Calculated properties

Formula, Space group, System, Functional, Remark, Highest zone-center phonon [cm-1]
In4Se3S, P3m1, -, PBE+D3(BJ), without LO-TO splitting, 262
Fe3Si, Pm-3m, -, r²SCAN, without LO-TO splitting, 356
SnGeSeTe, R3m, +3% uniaxial strain along [0001], r²SCAN, without LO-TO splitting, 183
Ge2Ga2S5, P-3m1, -, LDA, without LO-TO splitting, 322